Computed values

Crystal; Space group; Case; Functional; Computed minimum vertical band gap [eV]
AgLi2InF6; R3, rhombohedral; constrained to the NaLi2InF6 lattice; GW (G0W0@r2SCAN); 5.566
GaIn5As3Sb3; Pmm2; +3.6% uniaxial strain along [100], other dimensions held; hybrid DFT (HSE06); 0.207
Be4Zn2Se5Te; P3m1, trigonal; -0.5% (0001) biaxial strain; DFT (PBEsol); 1.875
cubic CsPbBr3; -; -; r2SCAN-L; 2.004